Simulation summary

| crystal | case | functional | remark | lower bound on log10 of the ratio of uptake rates, Cu(111) to SiO2, at 150 °C | lower bound on log10 of the ratio of uptake rates, Cu(111) to SiO2, at 250 °C | lower bound on log10 of the ratio of uptake rates, Cu(111) to SiO2, at 350 °C | upper limit of log10 of the uptake rate on Cu(111) over that on SiO2 at 150 °C | upper limit of log10 of the uptake rate on Cu(111) over that on SiO2 at 250 °C | upper limit of log10 of the uptake rate on Cu(111) over that on SiO2 at 350 °C |
|---|---|---|---|---|---|---|---|---|---|
| bare copper(111) versus amorphous SiO2, OH coverage 4.1 nm⁻² | initial uptake of HfCl4 after the inhibitor trimethoxy(phenyl)silane (100 Pa; a layer with a one-molecule gap in each cell wherever it stays), precursor at 10 Pa | transition-state theory on optB88-vdW//r²SCAN+rVV10 (no better than guessing on published processes) | r2SCAN+rVV10 missed its lab check on sticking probabilities; first steps on ideal surfaces, not a film's selectivity; one patch of a glass that a learned potential made; the limits are for a further step that takes 1 s or no time; the slab has a lower form; this approach missed its lab check on selectivity | -8.1 | -9.6 | -10.6 | 0.0 | 0.0 | 0.0 |